Computed values

We ran PBEsol on randomly placed Sb atoms on Si sites in NiSi in Pnma (3.1 per 100 lattice sites, or 6% of the Si sites) and found that its atomic RMSD from ideal lattice sites is 0.08 Å and its max. principal strain vs. ideal crystal of equal volume, any cell, ±2 % points is 1.5 %.